First-principles data

v2-sregTM gives Ca2AuCu4As3 in #115 (+1.2% (001) biaxial strain) a DOS within ~0.2 eV of EF of 0.329 states/eV per atom. PBEsol predicts that Ga2O3 in Pbcn has an electron effective mass of 0.21 m0. Experiment gives Ga2O3 (β, C2/m) an electron mass of 0.284 m_e (single crystal, 300 K, isotropic, no detectable anisotropy, n-type, optical Hall effect). mTASK gives ScAl2CNO in #166 a calculated bandgap energy of 0.92 eV. HSE06 predicts that PbTa2O6 in #162 has a V/N of 14.6 Å³/atom. PBEsol predicts that SnSiO4 in P312 has an electron effective mass of 0.57 m0. HSE06 gives Hf2SiGeO8 in #65 a calculated bandgap energy of 3.35 eV. PBEsol gives Zn5Al2 in #139 (2.5 GPa) a DOS within ~0.2 eV of EF of 0.281 states/eV per atom. r2SCAN predicts that Na2LiCoH6 in #225 has a V/N of 8.6 Å³/atom. MS0 gives a sheet of TiSn3Se8 (+1.5% uniaxial strain in its plane, at right angles to a shortest lattice vector, other dimensions held) a CBM depth below vacuum of 5.76 eV. PBEsol gives AgAuAl2S4 in #17 a V/N of 20.5 Å³/atom. HSE06 predicts that Na2TiN2 in #164 has a bulk elastic modulus of 42 GPa. PBEsol predicts that Cs4RbCuSb2 in #166 (under uniaxial strain of +2% in the [1-100] direction, other dimensions fixed) (remark: doubtful) has a directional harmonic mean hole mass ⟨1/mh*⟩⁻¹ of 0.845 m0.